DFT results

We ran r²SCAN on pyrochlore Y2Zr2O7 and found that its lattice constant a is 10.49 Å, its density is 5.431 g/cm³, its mean distance to the nearest neighbour is 2.134 Å, its shortest distance from O to its first shell of neighbours is 2.082 Å and its longest distance from O to its first shell of neighbours is 2.272 Å.